Computed values

hexagonal CoIn intermetallic (P6/mmm) was studied in r²SCAN, where its width of hyperbolic range equals 0.00 eV and its mean interband ε2 from 800 to 2500 nm equals 28.
YMnRuP2 (I-4m2) was studied in r²SCAN, where its largest spin moment within a sphere equals 3.09 μB.
Within r2SCAN+rVV10, monoclinic Y6BiAs2Se3 (C2/m) is found to have an electrons per atom (filled shells, Y 4d) of 2.1, an electrons per atom (filled shells, Bi 6s) of 1.5, a band centre from the Fermi level (filled shells, Bi 6s) of -11.54 eV, an electrons per atom (filled shells, Bi 6p) of 3.8, a band centre from the Fermi level (filled shells, Bi 6p) of -2.84 eV and an electrons per atom (filled shells, As 4s) of 1.5.
monoclinic Ho5Ir2 intermetallic (C2/c) was studied in r²SCAN, where its nearest neighbours (Ho–Ir) equals 2.72 Å.
Within r²SCAN, tetragonal thallium radium oxide Tl2Ra3O6 (I4/mmm) is found to have a volume of 19.5 Å³/atom.
orthorhombic tin oxide Sn3O4 (Pbam) was studied in r²SCAN, where its theoretical band gap equals 1.34 eV. In experiments on Sn3O4 (phase not stated), the optical gap is 2.73 eV (microwave-hydrothermal flower-like microspheres).
TiTaPd6 (P4/mmm) was studied in r²SCAN, where its volume equals 15.1 Å³/atom.
monoclinic zirconium vanadium selenide ZrVSe4 (C2/m) was studied in r2SCAN+rVV10, where its elastic constant (C46) equals -6.3 GPa.